Hf2Pd2Au (space group Cmcm) / DFT-LDA / formation energy -0.74 eV atom⁻¹
(100) ordered Cd0.75Zn0.25S surface (space group P-43m, no. 215) / RPBE / RPBE ΔE_ads(*H) 0.83 eV
zinc-blende BeO / r2SCAN meta-GGA / formation energy -2.97 eV atom⁻¹ [observed: BeO (bromellite, P63mc): formation enthalpy -598.7 kJ/mol (298 K)]
NbTiPmO6 (space group P312, no. 149) / HSE06 hybrid DFT / mean atomic volume 12.9 A^3/atom
Cs4Sc3GaP8S28 (space group C2) / HSEsol / calculated Eg 3.22 eV
BiAlCdTe (space group R3m, no. 160) / r2SCAN+rVV10 / mean atomic volume 33.0 A^3/atom
MgMnTiP3O12 (space group Cc, no. 9) / r2SCAN+U / maximum local magnetic moment 3.29 μ_B / net magnetization 0.22 T / magnetic energy difference ΔE = E_other − EFM (lowest-energy other order) 4 meV per magnetic atom
(010) GaPt2Sr3 surface (space group Cmcm, no. 63) / r2SCAN meta-GGA / vacuum work function 2.18 eV